| formula | space group | theory | theoretical absorption onset energy minus bandgap [eV] | photon energy hν at the 10 per micron onset of direct absorption [eV] | absorption coefficient at 589 nm from direct transitions [per μm] | ideal solar cell efficiency η (thickness L = 0.5 μm, direct absorption) [%] |
|---|---|---|---|---|---|---|
| cesium thallium zinc chloride CsTlZn2Cl8 | R-3, No. 148 | r²SCAN+rVV10 shifted to the HSE06 gap | 0.09 | 3.47 | 0.00 | 8.7 |